Calculated properties

Formula  Functional  Remark  Thermochemical threshold E_th(0 K) [eV]
EI fragmentation W(CO)4(PH3) + e⁻ → [CO]⁺ + W(CO)3(PH3) + 2e⁻ (gas phase)  r2SCAN-D4//ωB97X-D3(BJ)  not checked against measurements  15.98
the gas-phase ion-pair formation e⁻ + ScH2(OH) → ScH(OH)⁺ + H⁻ + e⁻  r2SCAN-D4//ωB97X-D3(BJ)  not checked against measurements  8.53
dissociative attachment of a free electron to an isolated SbBr molecule producing Sb and Br⁻  CCSD(T)//ωB97X-D3(BJ)  not checked against measurements  -0.79
loss of I⁻ from NbI2 on gas-phase electron attachment to leave neutral NbI  r2SCAN-D4//ωB97X-D3(BJ)  not checked against measurements  0.47